{"formula": "aqueous [Cu(HO2)(OH)(H2O)3]", "case": "square pyramidal, doublet, ligand bound by 1 O, protonated at O; ligand, in any protonation state: peroxide", "xc": "B3LYP-D4/C-PCM with 12 explicit outer waters", "mean bond length from Cu to the ligand's O [Å]": 1.971, "mean bond length from Cu to hydroxide [Å]": 1.929, "mean bond length from Cu to water [Å]": 2.184, "number of hydrogen bonds donated to the outer waters": 7, "number of hydrogen bonds accepted from the outer waters": 6}